* ordered Ge₀.₃₇₅Si₀.₆₂₅ (Amm2), neutral V_Ge (next to 1 Ge and 3 Si), 32-atom cell, Ge-rich: DFT-PBE (remark: doubtful: it includes the strain energy of another functional's geometry) formation energy 2.9 eV
* CoNiCu₂Al₆ (P3m1), neutral V_Al (next to 6 Al, 3 Co and 3 Cu), 30-atom cell, from the pure elements: PET-MAD-S 1.6 (machine-learned potential) formation energy 3.0 eV